Computed values

Mo2RhIr in Pmmm; rSCAN; theoretical band gap E_g: 0.00 eV
CsF6HfLi in P312; HSE06+BSE; E_B of the lowest-lying direct exciton: 3.119 eV; optical gap (lowest bright exciton): 6.410 eV; real part of the complex refractive index at 589 nm with excitonic effects: 1.514
Cu2GeHgSSeTe2 in Cm; r2SCAN+SOC; density of electronic states g(E) within roughly 0.2 eV on either side of the Fermi level: 0.052 states/eV per atom
GeS3SnTe in P3m1; rVV10; density of electronic states g(E) within roughly 0.2 eV on either side of the Fermi level: 0.437 states/eV per atom; Voigt–Reuss–Hill shear modulus: 11.74 GPa; Young's modulus E in the Hill approximation: 31.89 GPa; second-order elastic constant C11: 73.46 GPa; second-order elastic constant C12: 41.61 GPa; second-order elastic constant C13: 24.54 GPa
ZrHfN2 in Pmma; SevenNet-0 (machine-learned potential); formation energy: -1.72 eV/atom
AgAsAuO8PSr2 in Amm2; DFT (PBEsol); V/N: 14.5 A^3/atom
Pd6SiY in P4/mmm; AM05; formation energy: -0.66 eV/atom
As2SiTa3Zr3 in P-62m; DFT (PBEsol); formation energy: -0.75 eV/atom
BiF2S2Sb in Pmn21; HSE06+D3(BJ); theoretical band gap E_g: 2.37 eV
Li2HgSnSeTe3 in Cm, +2.4% uniaxial strain along [010]; DFT (PBEsol) (remark: without LO-TO splitting); ω_max(Γ): 371 cm-1
B2PtRh in I-4m2, at 4.5 GPa; AM05; density of electronic states g(E) within roughly 0.2 eV on either side of the Fermi level: 0.474 states/eV per atom; Fermi-surface average of v_F: 4.834 10⁵ m/s
As2TaW in Imm2; hybrid DFT (HSE06) (remark: doubtful: it includes the strain energy of another functional's geometry); formation energy: -0.32 eV/atom
Cd4Te5Zn in R3m; WC; V/N: 32.6 A^3/atom
AuC2STa4 in P-6m2; DFT (LDA); density of electronic states g(E) within roughly 0.2 eV on either side of the Fermi level: 0.330 states/eV per atom
HgMg3S8Zn4 in P3m1; DFT (PBEsol); formation energy: -0.95 eV/atom
Ba3Lu2O7 in I4/mmm, +1% biaxial strain in the (110) plane; DFT (PBEsol); lowest q = 0 optical phonon frequency ν_opt (minus sign if imaginary): 41.59 cm-1